DFT results

Within r2SCAN, orthorhombic FeNiPt (Amm2, orthorhombic) is found to have a μ0M of 1.31 T and an electron spin polarisation at εF of -53 %.
Within r2SCAN, cubic Fe2GaSi (Pm-3m, cubic) is found to have a μ0M of 0.073 T and an electron spin polarisation at εF of -56 %.
Within r2SCAN, orthorhombic La2CuMnS5 (Cmc2_1, orthorhombic) is found to have a μ0M of 0.25 T and an electron spin polarisation at εF of 96 %.
tetragonal SrNi6As2 (P4/mmm, tetragonal) was studied in r2SCAN, where its μ0M equals 0.18 T and its electron spin polarisation at εF equals -23 %.
VFe2Pt8 (C2/m) was studied in r2SCAN, where its μ0M equals 0.48 T and its electron spin polarisation at εF equals -22 %.
Rb2Ce2VSe6 (C2/m) was studied in r2SCAN+rVV10, where its μ0M equals 0.10 T.
monoclinic Ba6Bi2PTe (P2_1/c, monoclinic) was studied in r2SCAN+rVV10, where its μ0M equals 0.025 T and its electron spin polarisation at εF equals 88 %.
monoclinic Gd(SH)2Br (P2_1/m, monoclinic) was studied in r2SCAN+rVV10, where its μ0M equals 0.70 T.
Within r2SCAN+U, La3CeO4Cl4 (Pmm2) is found to have a μ0M of 0.050 T.
Within r2SCAN, orthorhombic EuNpN3 (Imma, orthorhombic) is found to have a μ0M of 1.15 T and an electron spin polarisation at εF of 93 %.
Within r2SCAN+rVV10, monoclinic Na2Mn2TiTe6 (C2/m, monoclinic) is found to have a μ0M of 0.30 T and an electron spin polarisation at εF of 82 %.
Within r2SCAN, orthorhombic V2CoRh6 (Fmmm, orthorhombic) is found to have a μ0M of 0.12 T and an electron spin polarisation at εF of -1 %.
Within r2SCAN+U+rVV10, trigonal Tl3Cu2NiBr9 (P-3m1, trigonal) is found to have a μ0M of 0.001 T and an electron spin polarisation at εF of 43 %.
YSc4Mg5 (P4/mmm) was studied in r2SCAN, where its μ0M equals 0.015 T and its electron spin polarisation at εF equals -2 %.
tetragonal La5Al2Ge (I4/mcm, tetragonal) was studied in r2SCAN, where its μ0M equals 0.011 T and its electron spin polarisation at εF equals 13 %.
Within r2SCAN, orthorhombic CaYGaGe (Amm2, orthorhombic) is found to have a μ0M of 0.030 T and an electron spin polarisation at εF of 27 %.
orthorhombic CrAsSe3 (Pnma, orthorhombic) was studied in r2SCAN+rVV10, where its μ0M equals 0.31 T.
TlCuIF2 (P21/m) was studied in r2SCAN, where its μ0M equals 0.11 T.
tetragonal CrRhPd6 (P4/mmm, tetragonal) was studied in r2SCAN, where its μ0M equals 0.11 T and its electron spin polarisation at εF equals 62 %.
Within r2SCAN, tetragonal Ni6IrPt (P4/mmm, tetragonal) is found to have a μ0M of 0.77 T and an electron spin polarisation at εF of -68 %.
Within r2SCAN, monoclinic PbCr5Se8 (C2/m, monoclinic) is found to have a μ0M of 0.58 T and an electron spin polarisation at εF of 88 %.
Within r2SCAN, tetragonal Fe3Al4 (I4/mmm, tetragonal) is found to have a μ0M of 0.55 T and an electron spin polarisation at εF of 14 %.
La5Rh15B4 (P4/mmm) was studied in r2SCAN, where its μ0M equals 0.034 T and its electron spin polarisation at εF equals -10 %.
Within r2SCAN, rhombohedral Sr2Am(PO4)2 (R-3m, rhombohedral) is found to have a μ0M of 0.49 T.